Task: estimate the PBEsol ΔSCF on r2SCAN+rVV10 geometries result for a surface O atom (bonded to H and Si, and to Hf of the adsorbate; 3.3 Å below the adsorbate-free surface's top heavy atom) beside intact adsorbed HfBr4 on silylated SiO2 (α-cristobalite, (101) face) with 2.4 –OSi(CH₃)₃ and 2.4 residual OH per nm² (coverage 0.61 per nm²) (remark: its lab check passed, but had no case like this; one of several forms of this termination).
Answer: EB(O 1s) (adsorbate-free surface E_vac = 0, calibrated to one experimental line) 538.64 eV and binding energy offset of the oxygen 1s photoemission peak from the substrate's own peak 1.41 eV